Computed values

formula	case	functional	remark	result
pristine (1̄11) facet of m-HfO₂	S atom (in SH; bonded to H, and to Hf of the surface) of reacted H2S (split into SH (on Hf) and H (on O)), adsorbed at a surface density of 0.76 × 10¹⁴ per cm²	r2SCAN+rVV10	other products may be lower	S-H bond distance 1.34 angstrom; adsorbate–substrate bond distance d(S–Hf) 2.57 angstrom; Δz above the uppermost heavy atom of the adsorbate-free surface 1.1 angstrom
bare amorphous InGaZnO4	S atom (in SH; bonded to H, and to 2 Zn of the surface) of reacted H2S (split into SH (on Zn) and H (on O)), coverage 0.86 per nm²	r2SCAN+rVV10	one small patch, and a learned potential made the glass; other products may be lower	S-H bond distance 1.34 angstrom; smallest r(S–Zn) to a substrate atom 2.33 angstrom; max. S-Zn bond length (adsorbate-substrate) 2.42 angstrom; Δz above the uppermost heavy atom of the adsorbate-free surface 0.5 angstrom